crystal & space group & theory & result \\
\hline
HfCuRbTeS₂ & #63 & r2SCAN+rVV10 & mean Bader charge (Rb) 0.82 e; mean Bader charge (Cu) 0.29 e; mean Bader charge (Hf) 2.11 e; mean Bader charge (Te) -0.85 e; mean Bader charge (S) -1.18 e \\
Sr2GaTiO6 & Fm-3m & r²SCAN & mean Bader charge (Sr) 1.63 e; mean Bader charge (Ga) 2.03 e; mean Bader charge (Ti) 2.33 e; mean Bader charge (O) -1.27 e \\